Calculated properties

SrYPt2As2 (P63/mmc) / r²SCAN / bulk modulus: 96 GPa
ZrTeS (R3m) / r2SCAN+rVV10 / bulk modulus: 30 GPa